Task: estimate the r²SCAN result for La2MgAg4Ga3 in P-4m2.
Answer: modulus of elasticity in shear 19.9 GPa, elastic modulus 54.8 GPa, Poisson ratio (ν) 0.38, mass density 7.20 g/cm^3, bulk modulus B 73.7 GPa and universal elastic anisotropy (AU) 1.3

Q: What does r²SCAN give for Sr2Mg3H10 in C2/m, monoclinic?
A: The modulus of elasticity in shear is 30.1 GPa, the elastic modulus is 73.7 GPa, the Poisson ratio (ν) is 0.23, the mass density is 2.50 g/cm^3, the bulk modulus B is 44.5 GPa and the universal elastic anisotropy (AU) is 0.38.

Task: estimate the r²SCAN result for BaMg4Cu in Pmma, orthorhombic.
Answer: modulus of elasticity in shear 16.7 GPa, elastic modulus 42.2 GPa, Poisson ratio (ν) 0.26, mass density 3.13 g/cm^3, bulk modulus B 28.8 GPa and universal elastic anisotropy (AU) 1.2

Task: estimate the r2SCAN+U result for trirutile Cr2TeO6.
Answer: modulus of elasticity in shear 117 GPa, elastic modulus 299 GPa, Poisson ratio (ν) 0.28, mass density 5.79 g/cm^3, bulk modulus B 220 GPa and universal elastic anisotropy (AU) 1.5

Q: What does r²SCAN give for La2GaGe2 in C2/m, monoclinic?
A: The modulus of elasticity in shear is 42.9 GPa, the elastic modulus is 106 GPa, the Poisson ratio (ν) is 0.23, the mass density is 6.47 g/cm^3, the bulk modulus B is 65.2 GPa and the universal elastic anisotropy (AU) is 0.77.

Q: What does r²SCAN give for YbNiCu4 in F-43m, cubic?
A: The modulus of elasticity in shear is 43.0 GPa, the elastic modulus is 115 GPa, the Poisson ratio (ν) is 0.34, the mass density is 9.82 g/cm^3, the bulk modulus B is 121 GPa and the universal elastic anisotropy (AU) is 0.04.

Q: What does r2SCAN+U give for NaMnF3 in Pnma?
A: The modulus of elasticity in shear is 28.7 GPa, the elastic modulus is 75.3 GPa, the Poisson ratio (ν) is 0.31, the mass density is 3.55 g/cm^3, the bulk modulus B is 66.1 GPa and the universal elastic anisotropy (AU) is 0.21.
Experiment gives NaMnF3 (Pnma) a density of 3.508 g/cm³ (X-ray density).

Q: What does r²SCAN give for V2Rh3Ir3 in Amm2?
A: The modulus of elasticity in shear is 170 GPa, the elastic modulus is 431 GPa, the Poisson ratio (ν) is 0.27, the mass density is 15.1 g/cm^3, the bulk modulus B is 314 GPa and the universal elastic anisotropy (AU) is 0.16.

Task: estimate the r²SCAN result for Sr5(PO4)3Cl in P63/m.
Answer: modulus of elasticity in shear 42.1 GPa, elastic modulus 107 GPa, Poisson ratio (ν) 0.27, mass density 4.13 g/cm^3, bulk modulus B 74.4 GPa and universal elastic anisotropy (AU) 0.08

Task: estimate the r²SCAN result for Zn2SiO4 in I-42d.
Answer: modulus of elasticity in shear 46.7 GPa, elastic modulus 127 GPa, Poisson ratio (ν) 0.36, mass density 4.67 g/cm^3, bulk modulus B 149 GPa and universal elastic anisotropy (AU) 0.90
Experiment gives Zn2SiO4 (willemite, R-3) a density of 3.9 g/cm³.

Q: What does r²SCAN give for LaMgCu2Si2 in P-3m1, trigonal?
A: The modulus of elasticity in shear is 62.9 GPa, the elastic modulus is 154 GPa, the Poisson ratio (ν) is 0.23, the mass density is 5.40 g/cm^3, the bulk modulus B is 93.3 GPa and the universal elastic anisotropy (AU) is 0.43.

Q: What does r²SCAN give for Ni5InAs in P4/mmm, tetragonal?
A: The modulus of elasticity in shear is 70.5 GPa, the elastic modulus is 186 GPa, the Poisson ratio (ν) is 0.32, the mass density is 8.96 g/cm^3, the bulk modulus B is 175 GPa and the universal elastic anisotropy (AU) is 0.25.

Q: What does r2SCAN+U give for Ca5VO6 in C2/m, monoclinic?
A: The modulus of elasticity in shear is 85.4 GPa, the elastic modulus is 208 GPa, the Poisson ratio (ν) is 0.22, the mass density is 3.68 g/cm^3, the bulk modulus B is 125 GPa and the universal elastic anisotropy (AU) is 0.07.

Task: estimate the r²SCAN result for PtRu2O6 in P-3m1, trigonal.
Answer: modulus of elasticity in shear 93.9 GPa, elastic modulus 240 GPa, Poisson ratio (ν) 0.28, mass density 8.25 g/cm^3, bulk modulus B 168 GPa and universal elastic anisotropy (AU) 0.53

Task: estimate the r²SCAN result for Y2PdAl in P4/mmm, tetragonal.
Answer: modulus of elasticity in shear 31.2 GPa, elastic modulus 82.5 GPa, Poisson ratio (ν) 0.32, mass density 5.74 g/cm^3, bulk modulus B 75.8 GPa and universal elastic anisotropy (AU) 1.4

Task: estimate the r²SCAN result for HfRu3Ga2 in P-3m1, trigonal.
Answer: modulus of elasticity in shear 102 GPa, elastic modulus 265 GPa, Poisson ratio (ν) 0.30, mass density 11.8 g/cm^3, bulk modulus B 220 GPa and universal elastic anisotropy (AU) 0.08

Q: What does r2SCAN+rVV10 give for AgP3Se6 in C2, monoclinic?
A: The modulus of elasticity in shear is 11.5 GPa, the elastic modulus is 29.9 GPa, the Poisson ratio (ν) is 0.30, the mass density is 4.69 g/cm^3, the bulk modulus B is 22.2 GPa and the universal elastic anisotropy (AU) is 2.2.

Q: What does r²SCAN give for NdNi4Si in Cmmm, orthorhombic?
A: The modulus of elasticity in shear is 67.9 GPa, the elastic modulus is 178 GPa, the Poisson ratio (ν) is 0.31, the mass density is 8.16 g/cm^3, the bulk modulus B is 158 GPa and the universal elastic anisotropy (AU) is 0.23.

Q: What does r²SCAN give for TaNb4Si3 in I4/mcm, tetragonal?
A: The modulus of elasticity in shear is 115 GPa, the elastic modulus is 292 GPa, the Poisson ratio (ν) is 0.26, the mass density is 8.27 g/cm^3, the bulk modulus B is 204 GPa and the universal elastic anisotropy (AU) is 0.19.

Q: What does r²SCAN give for Sr2SnIrO6 in P21/c, monoclinic?
A: The modulus of elasticity in shear is 70.4 GPa, the elastic modulus is 186 GPa, the Poisson ratio (ν) is 0.32, the mass density is 7.54 g/cm^3, the bulk modulus B is 173 GPa and the universal elastic anisotropy (AU) is 0.18.

Task: estimate the r²SCAN result for Y3ZnSi3 in Imm2, orthorhombic.
Answer: modulus of elasticity in shear 66.3 GPa, elastic modulus 160 GPa, Poisson ratio (ν) 0.21, mass density 4.72 g/cm^3, bulk modulus B 90.2 GPa and universal elastic anisotropy (AU) 0.21

Task: estimate the r2SCAN+rVV10 result for Ti3TeS8 in R-3m, rhombohedral.
Answer: modulus of elasticity in shear 21.7 GPa, elastic modulus 54.7 GPa, Poisson ratio (ν) 0.26, mass density 3.43 g/cm^3, bulk modulus B 28.4 GPa and universal elastic anisotropy (AU) 10

Q: What does r²SCAN give for Sr2PdAg3Ga4 in P-4m2, tetragonal?
A: The modulus of elasticity in shear is 18.7 GPa, the elastic modulus is 51.1 GPa, the Poisson ratio (ν) is 0.37, the mass density is 6.87 g/cm^3, the bulk modulus B is 63.7 GPa and the universal elastic anisotropy (AU) is 1.8.

Q: What does r²SCAN give for TaVFe2Sb2 in Pm, monoclinic?
A: The modulus of elasticity in shear is 76.7 GPa, the elastic modulus is 193 GPa, the Poisson ratio (ν) is 0.26, the mass density is 9.70 g/cm^3, the bulk modulus B is 132 GPa and the universal elastic anisotropy (AU) is 0.45.

Q: What does r²SCAN give for MgZnAl in P-62m?
A: The modulus of elasticity in shear is 30.7 GPa, the elastic modulus is 80.0 GPa, the Poisson ratio (ν) is 0.30, the mass density is 3.69 g/cm^3, the bulk modulus B is 68.0 GPa and the universal elastic anisotropy (AU) is 0.24.

Q: What does r2SCAN+U give for MgMn5Ti(PO4)6 in P1, triclinic?
A: The modulus of elasticity in shear is 39.3 GPa, the elastic modulus is 104 GPa, the Poisson ratio (ν) is 0.33, the mass density is 3.33 g/cm^3, the bulk modulus B is 95.6 GPa and the universal elastic anisotropy (AU) is 0.68.

Task: estimate the r²SCAN result for CaAlF6 in Fm-3m.
Answer: modulus of elasticity in shear 18.8 GPa, elastic modulus 51.2 GPa, Poisson ratio (ν) 0.36, mass density 2.29 g/cm^3, bulk modulus B 62.3 GPa and universal elastic anisotropy (AU) 11

Q: What does r²SCAN give for Sr2PdZnGa2 in Ibam, orthorhombic?
A: The modulus of elasticity in shear is 22.8 GPa, the elastic modulus is 57.7 GPa, the Poisson ratio (ν) is 0.26, the mass density is 5.51 g/cm^3, the bulk modulus B is 40.4 GPa and the universal elastic anisotropy (AU) is 0.58.

Task: estimate the r²SCAN result for Fe3Co4Ge2 in P-3m1, trigonal.
Answer: modulus of elasticity in shear 93.2 GPa, elastic modulus 238 GPa, Poisson ratio (ν) 0.28, mass density 8.72 g/cm^3, bulk modulus B 179 GPa and universal elastic anisotropy (AU) 0.94

Q: What does r²SCAN give for KTaS5 in P21/c, monoclinic?
A: The modulus of elasticity in shear is 9.8 GPa, the elastic modulus is 25.4 GPa, the Poisson ratio (ν) is 0.29, the mass density is 3.77 g/cm^3, the bulk modulus B is 17.4 GPa and the universal elastic anisotropy (AU) is 3.1.

Q: What does r²SCAN give for Hf3RhIr2Al3 in P-62m, hexagonal?
A: The modulus of elasticity in shear is 58.7 GPa, the elastic modulus is 159 GPa, the Poisson ratio (ν) is 0.35, the mass density is 12 g/cm^3, the bulk modulus B is 176 GPa and the universal elastic anisotropy (AU) is 3.4.

Task: estimate the r²SCAN result for Y2Zn16In in R3m, rhombohedral.
Answer: modulus of elasticity in shear 61.6 GPa, elastic modulus 151 GPa, Poisson ratio (ν) 0.23, mass density 7.36 g/cm^3, bulk modulus B 92.6 GPa and universal elastic anisotropy (AU) 0.01